r²SCAN+rVV10 predicts that tetragonal K4HgBr6 (potassium mercury bromide) [P4/mnc] has a magnitude of e²qQ/h at the Hg site of 346 MHz and a highest zero-field quadrupole resonance frequency of the Hg nuclei of 173 MHz.